Calculated properties

At the r2SCAN+rVV10 level, polar Pca2₁ HfO$_2$ with cation-site fractions of 3.12% Ca and 3.12% Mo (stress-free, one quasi-random Hf30CaMoO64 cell) shows an ECN of Ca of 6.8, a mean bond length at Ca sites of 2.291 Å, an ECN of Hf of 6.7, a mean bond length at Hf sites of 2.129 Å, an ECN of Mo of 6.1 and a mean bond length at Mo sites of 1.965 Å.